Calculated properties

Task: estimate the LAK on r2SCAN geometries result for 4H-SiC:Mg (P63mc, 1.56% of C sites, [Mg] = 7.6×10²⁰ cm⁻³) (ordered neutral dopant array, h-type site with 4 silicon neighbours, undoped r2SCAN cell, mirror (m) site symmetry, no spin-orbit coupling) (remark: not checked against measurements; another form is close in energy, and other methods may prefer it).
Answer: dopant-induced VB edge shift (host-core reference) -0.086 eV, spectral weight retained by the valence band edge 89 %, proportion of the VBM wavefunction residing on Mg 0.2 %, exchange splitting of the valence band maximum (minority minus majority spin) 0.019 eV, conduction-band shift ΔEc relative to the undoped crystal, aligned at the host cores 0.084 eV and spectral weight PKm(k) of the conduction band edge state 84 %